Simulation summary

## Ir(PF$_3$)$_4$* → Ir(PF$_3$)$_3$* + PF$_3$* on Si-terminated IrSi(011) (b < a < c)
rev-vdW-DF2 results
d(Ir–P) at the transition state for the bond being cleaved: 3.02 Å
magnitude of the TS imaginary frequency with the slab atoms held fixed: 43 cm⁻¹
net Bader charge of the adsorbate at the transition state: -0.41 e
zero-point energy contribution to the forward activation barrier: 0.00 eV